Simulation summary

4H-SiC [P6$_{3}$mc, #186], O$_\text{C}$-O$_\text{C}$ associate, lowest-energy configuration for each charge state / hybrid DFT (HSE06) (remark: not checked against measurements) / relaxation volume ΔV$_{rel}$ of the 0 charge state: 2.9 Å3 / formation energy sensitivity to equibiaxial tensile strain in the (001) plane for the defect with charge 0, ∂E$_{form}$/∂ε: -69 meV/% / dE_f/dε for uniaxial stress ∥ [100] (ε > 0 in tension, q = 0, min. over orientations): -148 meV/% / strain derivative of the defect formation energy for uniaxial stress along [100] (tensile strain positive), charge state 0, maximum over defect orientations: 71 meV/%